First-principles data

- PmZn3 in P63/mmc, no. 194: DFT-r2SCAN shear modulus of elasticity 18 GPa, elastic modulus 49 GPa
- BiCo2O6 in P-31m, no. 162: DFT-r2SCAN shear modulus of elasticity 87 GPa, elastic modulus 213 GPa
- Ca3PdSi3 in Cmcm, no. 63: DFT-r2SCAN shear modulus of elasticity 44 GPa, elastic modulus 109 GPa
- La3GaTe6 in Cmc21, no. 36: r2SCAN+rVV10 shear modulus of elasticity 18 GPa, elastic modulus 46 GPa
- Ho5NiPb3 in P63/mcm, no. 193: DFT-PBEsol shear modulus of elasticity 37 GPa, elastic modulus 94 GPa
- Y2NS in R-3m, no. 166: DFT-r2SCAN shear modulus of elasticity 85 GPa, elastic modulus 207 GPa
- cubic AlSb: DFT-r2SCAN shear modulus of elasticity 33 GPa, elastic modulus 82 GPa [measured: shear modulus 31.1 GPa (zincblende, isotropic polycrystal average), Young's modulus 79.4 GPa (zincblende, isotropic polycrystal average)]
- AgRhS2 in P21/m: r2SCAN+rVV10 shear modulus of elasticity 24 GPa, elastic modulus 66 GPa
- Y5Hg4Tl in P4/mmm, no. 123: DFT-r2SCAN shear modulus of elasticity 29 GPa, elastic modulus 76 GPa
- ilmenite MgSnO3: DFT-r2SCAN shear modulus of elasticity 85 GPa, elastic modulus 216 GPa
- Ge3P4 in P-43m, no. 215: DFT-r2SCAN shear modulus of elasticity 48 GPa, elastic modulus 116 GPa
- PtTi3N2 in P63/mmc, no. 194: DFT-r2SCAN shear modulus of elasticity 115 GPa, elastic modulus 298 GPa
- Li2PdH2 in I4/mmm: DFT-r2SCAN shear modulus of elasticity 33 GPa, elastic modulus 80 GPa
- ZnAl5O8 in F-43m: DFT-PBEsol shear modulus of elasticity 70 GPa, elastic modulus 188 GPa
- Rb2LaCl5 in Pnma, no. 62: DFT-r2SCAN shear modulus of elasticity 10 GPa, elastic modulus 26 GPa
- V3W5 in R-3m, no. 166: DFT-r2SCAN shear modulus of elasticity 100 GPa, elastic modulus 268 GPa